[LDA] As4GaIn4N in I4mm (remark: doubtful): density of states within about 0.2 eV of the Fermi energy = 0.428 states/eV per atom